Formula  Symmetry  Method  Calculated least direct gap [eV]  Density [g/cm³]  Energy above competing phases [meV/atom]
Ag3AuIn2(SO4)6  #2  r2SCANh  1.75  4.45  21